| Compound | Space group | Theory | Calculated band gap [eV] |
|---|---|---|---|
| Sc5Co4Fe | P4/mmm | r²SCAN | 0.0 |